First-principles data

crystal	symmetry	case	functional	remark	result
Ti<sub>4</sub>CoCu<sub>8</sub>Al<sub>3</sub>	P4/mmm, No. 123	8 GPa	optB86b-vdW	-	near-Fermi-level density of states (DOS, window half-width ≈ 0.4 eV) 0.785 states/eV per atom; near-E<sub>F</sub> spin polarization -11.29 %; largest single-site spin moment (m<sub>max</sub>) 1.188 Bohr magnetons
Hf₂TiMoO₈	C2/m, #12	-	r2SCAN meta-GGA	-	near-Fermi-level density of states (DOS, window half-width ≈ 0.4 eV) 0.164 states/eV per atom; near-E<sub>F</sub> spin polarization 99.69 %; largest single-site spin moment (m<sub>max</sub>) 1.647 Bohr magnetons
La2IrO5	I4/m	+0.8% biaxial strain in the (100) plane	r2SCAN meta-GGA	-	near-Fermi-level density of states (DOS, window half-width ≈ 0.4 eV) 0.615 states/eV per atom; E<sub>strain</sub> 1.341 meV/atom; mean in-plane stress σ<sub>∥</sub> (positive = tensile) 1.851 GPa
Mg<sub>3</sub>AlB<sub>8</sub>	P6/mmm, No. 191	-	DFT-LDA	-	near-Fermi-level density of states (DOS, window half-width ≈ 0.4 eV) 0.189 states/eV per atom
CrIr2Ni	I-4m2	-	r2SCAN meta-GGA	-	near-Fermi-level density of states (DOS, window half-width ≈ 0.4 eV) 1.150 states/eV per atom; largest single-site spin moment (m<sub>max</sub>) 2.664 Bohr magnetons
NaLiBa<sub>2</sub>Nb<sub>4</sub>O<sub>12</sub>	I4/mmm, No. 139	9 GPa	r2SCAN meta-GGA	-	near-Fermi-level density of states (DOS, window half-width ≈ 0.4 eV) 0.173 states/eV per atom
V<sub>3</sub>Zn	Pm-3m, No. 221	AFM, alternating (111) planes	optB88-vdW	-	near-Fermi-level density of states (DOS, window half-width ≈ 0.4 eV) 1.276 states/eV per atom; largest single-site spin moment (m<sub>max</sub>) 0.000 Bohr magnetons
TiZrN2	C2/m	-	r2SCAN meta-GGA	-	near-Fermi-level density of states (DOS, window half-width ≈ 0.4 eV) 0.387 states/eV per atom
Ti<sub>3</sub>C<sub>2</sub>O	C2/m, No. 12	-	DFT (PBEsol)	-	near-Fermi-level density of states (DOS, window half-width ≈ 0.4 eV) 0.339 states/eV per atom; G<sub>VRH</sub> 174.5 GPa; polycrystalline Young's modulus (Hill) 425.7 GPa; Poisson's ratio from the Hill-averaged bulk and shear moduli 0.220; polycrystalline P-wave velocity 9.678 km/s; v<sub>t</sub> (polycrystal) 5.799 km/s
TiCoSi	Pnma, No. 62	-1% axial strain in the [100] direction	WC	-	near-Fermi-level density of states (DOS, window half-width ≈ 0.4 eV) 0.765 states/eV per atom
MoReS<sub>4</sub>	Pmmn, No. 59	-	DFT-LDA	-	near-Fermi-level density of states (DOS, window half-width ≈ 0.4 eV) 0.437 states/eV per atom
Nb<sub>3</sub>WFe<sub>2</sub>	P4/mmm, No. 123	AFM, alternating (100) planes	DFT (PBEsol)	-	near-Fermi-level density of states (DOS, window half-width ≈ 0.4 eV) 0.943 states/eV per atom; largest single-site spin moment (m<sub>max</sub>) 0.938 Bohr magnetons; total energy with respect to the ferromagnetically initialised solution 18.30 meV per Fe atom
Hf<sub>4</sub>Zr<sub>4</sub>Mo<sub>3</sub>WIr<sub>4</sub>	P-43m, No. 215	biaxial ε<sub>∥</sub> = +3%, (001) plane	r²SCAN-L	-	near-Fermi-level density of states (DOS, window half-width ≈ 0.4 eV) 0.860 states/eV per atom
Hf<sub>6</sub>Co<sub>4</sub>Cu<sub>5</sub>Au	Amm2, No. 38	ε = -2.4% along [001], all other strain components zero	r2SCAN meta-GGA	-	near-Fermi-level density of states (DOS, window half-width ≈ 0.4 eV) 0.688 states/eV per atom; E<sub>strain</sub> 6.356 meV/atom; axial stress under uniaxial loading (tensile positive) -5.461 GPa
Cu<sub>3</sub>AsSe<sub>4</sub>	Amm2, No. 38	-	r2SCAN meta-GGA	-	near-Fermi-level density of states (DOS, window half-width ≈ 0.4 eV) 0.536 states/eV per atom; total-energy difference E − E(ordered I-42m) 58.25 meV/atom
Ti<sub>3</sub>Ni<sub>4</sub>Ge<sub>4</sub>	Immm, No. 71	9 GPa	SCAN+rVV10	doubtful: the average over energy may be far from the value at the Fermi level itself, and can even change the other way	near-Fermi-level density of states (DOS, window half-width ≈ 0.4 eV) 0.510 states/eV per atom